Computed values

DFT-HSE06 gives RbMn3O6 (C2/c, monoclinic) a computed E_gap of 2.36 eV.

DFT-r2SCAN gives AlHfF7 (P21, monoclinic) a computed E_gap of 7.48 eV.

r2SCAN+rVV10 predicts that Pa3VSb5 (P63/mcm, hexagonal) has a computed E_gap of 0.00 eV.

DFT-r2SCAN gives Li2Pd2O3 (P-1, triclinic) a computed E_gap of 0.89 eV.